First-principles data

Bi3Ga2IrO9 (P-1)
functional: HSE06+D3
atomic volume: 14.1 Å³ per atom

GaCr2RhO6 (R3)
functional: HSE
atomic volume: 9.8 Å³ per atom

wurtz-kesterite Ag2ZnSiS4
functional: r²SCAN
atomic volume: 20.8 Å³ per atom

Ca3Ag2Ga9 (Immm)
functional: OFR2
atomic volume: 18.8 Å³ per atom

HfFeOs2Al2 (P-3m1)
functional: r²SCAN
atomic volume: 14.6 Å³ per atom

La6MgO4(PO4)4 (P-1)
functional: HSE
atomic volume: 13.7 Å³ per atom

AgCuSiSe3 (Cc)
functional: r2SCAN+rVV10
atomic volume: 22.2 Å³ per atom

K8Ba8Nb7ReS32 (Pm)
functional: r²SCAN
atomic volume: 29.2 Å³ per atom